Simulation summary

rock-salt HfC (Fm-3m), -1% biaxial strain in the (001) plane by PBEsol → density of states within about 0.2 eV of the Fermi energy 0.143 states/eV per atom, total energy per atom referenced to zero strain 4.768 meV/atom, average in-plane stress (σ_xx + σ_yy)/2 (tensile > 0) -6.450 GPa
Hf2N5Ti2Zr (#8), biaxially strained by +2.4% in the (010) plane, cell otherwise fixed by rev-vdW-DF2 → density of states within about 0.2 eV of the Fermi energy 0.416 states/eV per atom